DFT results

optB88-vdW//r2SCAN+rVV10 gives hexanethiol adsorbed on amorphous Si3N4 with 4.3 NH2 and 4.3 NH per nm² (1.16 nm² cell) (remark: not checked against measurements; one patch of a glass that a learned potential made; the slab has a lower form) a molecular adsorption energy (negative if bound) of -1.03 eV.
rev-vdW-DF2 predicts that Si2 adsorbed on Al/Sc-terminated Al3Sc(111) (remark: this method missed its lab check) has a formation energy (against SiH4(g) and H2(g)) of -0.15 eV.